First-principles data

compound	space group	method	remark	polycrystalline transverse sound velocity [km/s]	θD^el [K]
IrPtCuAl	Pmmm, no. 47	GGA-PBEsol	-	2.275	321.6
CsRb3Sr2Ca2As4	Fmm2	SevenNet-l3i5 (machine-learned potential)	-	1.292	127.4
Cd2Hg4Te3SSe2	P1, no. 1	GGA-PBEsol	-	1.386	148.4
Sc4Au4CuAg3	I4mm, no. 107	PET-MAD-S 1.6 (machine-learned potential)	-	1.968	250.2
Cs2Au6Se3S	Cm, no. 8	GGA-PBEsol	-	0.854	91.97
Cs2Ag2TiS4	C222, no. 21	GGA-PBEsol	-	1.891	209.3
Mg3Hf3Ni5Pd	Cmm2, no. 35	SevenNet-l3i5 (machine-learned potential)	-	2.096	277.0
Hg3Mg3ZnSe7	R3, no. 146	GGA-PBEsol	-	1.662	186.6
La6Al2CO	Fm-3m	LDA	-	2.648	298.6
Ag2ZnSiSe2S2	Pc, no. 7	PET-OMat-S+D3(BJ) (machine-learned potential)	-	1.877	224.7
FeRuCuAl3	I4/mmm, no. 139	PET-OMat-S (machine-learned potential)	-	3.641	514.2
ordered Cr4Al0.5In0.5	P-1, no. 2	MACE-MPA-0 (machine-learned potential)	not the ground state	3.510	495.3
YTeF	Cmcm, no. 63	HSE	-	2.106	239.4
BiSb3O8	C2, no. 5	MACE-MPA-0 (machine-learned potential)	-	2.737	375.9
Ag4SiGeSeS5	Cm, no. 8	SevenNet-l3i5 (machine-learned potential)	-	1.617	190.7
Ag4SiGeTe6	Cm, no. 8	GGA-PBEsol	-	1.525	164.9
LuBr2I	Cmcm, no. 63	GGA-PBEsol	-	1.084	115.0
Rb2LiTlI4	P2/m, no. 10	LDA	-	1.258	124.5
In6N2AsPSb2	Cm	PET-OMAD-S (machine-learned potential)	-	1.679	193.1
CsRb2GaF6	P-1, no. 2	r²SCAN	-	1.312	164.5
CuAl4GaO8	R3m	MACE-MPA-0 (machine-learned potential)	-	4.433	690.0
Ba3Pt2AuAs3	R32, no. 155	PET-MAD-S 1.6 (machine-learned potential)	-	1.879	209.1
CsClI6	R-3m, no. 166	r²SCAN	-	0.892	81.99
SrScInO4	Cmc21	GGA-PBEsol	-	3.510	497.8